DFT results

According to DFT (r2SCAN), ScAlN₂ in Cm has a lattice parameter a of 10.04 angstrom, a cell parameter along the b axis of 3.022 angstrom and a unit cell dimension c of 8.683 angstrom.
According to DFT (r2SCAN), the GePb₂ (100) surface in I4̄m2 (4.7 Å film) (remark: doubtful: it includes the strain energy of another functional's geometry) has a γ_surf of 0.30 J m⁻².